formula & space group & case & method & energy of substitution [eV] \\
\hline
Rb$_{2}$CuAuCl$_{2}$Br$_{4}$ & No. 139 & Se substitutional on Br, 1 of 12 replaced & r2SCAN & 1.90 \\
orthorhombic SrCuO$_{2}$ & - & Nb substitutional on Cu, 1 of 8 replaced & HSE06 & -5.67 \\